{"formula": "Fe1 Ni1 (100) surface", "sg": "C2/m", "case": "8.2 Å slab", "xc": "GGA-PBE", "electronic density of states near the Fermi level (within about 0.2 eV) [states/eV per atom]": 1.087, "spin polarization near the Fermi level [%]": -70.86, "largest atomic spin magnetic moment [μB]": 2.817}
{"formula": "Al5 Ga1 In2 N8", "sg": "P3m1", "case": "neutral In-on-Al antisite defect (site 5 of 5), 48-atom cell, chemical potentials of the pure elements", "xc": "GGA-PBE", "formation enthalpy [eV]": 3.0}
{"formula": "AgAl6", "sg": "C2/m", "case": "neutral Ag vacancy, 28-atom cell", "xc": "LDA", "electronic density of states near the Fermi level (within about 0.4 eV) [states/eV per atom]": 0.417}
{"formula": "Ba2 O6 Sn1 Ti1", "sg": "Fm-3m", "xc": "MACE-MPA-0+D3(BJ) (machine-learned potential)", "mean atomic volume [Å3/atom]": 13}